Simulation summary

Q: What does r2SCAN+rVV10 give for In5P3Te3 (space group Pmm2)?
A: The reflectance at 450 nm is 36 %, the reflectance at 550 nm is 35 %, the reflectance at 633 nm is 33 % and the reflectance at 650 nm is 34 %.

Task: estimate the r²SCAN result for BaIr2Zn5 (space group Immm).
Answer: reflectance at 450 nm 54 %, reflectance at 550 nm 59 %, reflectance at 633 nm 55 % and reflectance at 650 nm 55 %

Task: estimate the r²SCAN result for CdCu<sub>2</sub>Zr (space group No. 225).
Answer: reflectance at 450 nm 44 %, reflectance at 550 nm 38 %, reflectance at 633 nm 45 % and reflectance at 650 nm 49 %

Q: What does r²SCAN give for Ag<sub>5</sub>La<sub>6</sub>Rh (space group No. 65)?
A: The reflectance at 450 nm is 48 %, the reflectance at 550 nm is 53 %, the reflectance at 633 nm is 46 % and the reflectance at 650 nm is 46 %.

Q: What does r²SCAN give for BiCa<sub>2</sub>Pd<sub>4</sub>Sn<sub>3</sub> (space group No. 115)?
A: The reflectance at 450 nm is 34 %, the reflectance at 550 nm is 61 %, the reflectance at 633 nm is 70 % and the reflectance at 650 nm is 71 %.

Task: estimate the r²SCAN result for Al<sub>4</sub>Ga<sub>3</sub>V<sub>2</sub> (space group No. 12).
Answer: reflectance at 450 nm 56 %, reflectance at 550 nm 57 %, reflectance at 633 nm 57 % and reflectance at 650 nm 57 %

Q: What does r²SCAN give for Au<sub>5</sub>Zn<sub>4</sub> (space group No. 193)?
A: The reflectance at 450 nm is 69 %, the reflectance at 550 nm is 72 %, the reflectance at 633 nm is 77 % and the reflectance at 650 nm is 77 %.

Task: estimate the r²SCAN result for BaIn<sub>4</sub>Ir (space group No. 51).
Answer: reflectance at 450 nm 55 %, reflectance at 550 nm 59 %, reflectance at 633 nm 61 % and reflectance at 650 nm 61 %

Q: What does r²SCAN give for Rh6IrPd (space group C2/m)?
A: The reflectance at 450 nm is 78 %, the reflectance at 550 nm is 81 %, the reflectance at 633 nm is 82 % and the reflectance at 650 nm is 82 %.

Q: What does r²SCAN give for Au<sub>2</sub>Ca<sub>3</sub> (space group No. 127)?
A: The reflectance at 450 nm is 61 %, the reflectance at 550 nm is 72 %, the reflectance at 633 nm is 72 % and the reflectance at 650 nm is 71 %.

Q: What does r²SCAN give for GaHf<sub>4</sub>Si<sub>3</sub> (space group No. 25)?
A: The reflectance at 450 nm is 45 %, the reflectance at 550 nm is 48 %, the reflectance at 633 nm is 50 % and the reflectance at 650 nm is 50 %.

Q: What does r²SCAN give for HfNi<sub>2</sub>Zn (space group No. 225)?
A: The reflectance at 450 nm is 34 %, the reflectance at 550 nm is 51 %, the reflectance at 633 nm is 44 % and the reflectance at 650 nm is 42 %.

Q: What does r²SCAN give for Pt9GaAl2 (space group P4/mmm)?
A: The reflectance at 450 nm is 68 %, the reflectance at 550 nm is 63 %, the reflectance at 633 nm is 61 % and the reflectance at 650 nm is 60 %.

Task: estimate the r²SCAN result for Pd<sub>4</sub>Sn<sub>4</sub>Sr<sub>3</sub> (space group No. 71).
Answer: reflectance at 450 nm 45 %, reflectance at 550 nm 53 %, reflectance at 633 nm 59 % and reflectance at 650 nm 59 %

Task: estimate the r2SCAN+rVV10 result for ordered W<sub>0.5</sub>Mo<sub>0.5</sub>Te<sub>0.5</sub>Se<sub>0.5</sub>S (space group No. 156).
Answer: reflectance at 450 nm 44 %, reflectance at 550 nm 40 %, reflectance at 633 nm 40 % and reflectance at 650 nm 40 %

Q: What does r²SCAN give for LaSc₂MgCu₄ (space group R3̄m, no. 166)?
A: The reflectance at 450 nm is 45 %, the reflectance at 550 nm is 56 %, the reflectance at 633 nm is 57 % and the reflectance at 650 nm is 60 %.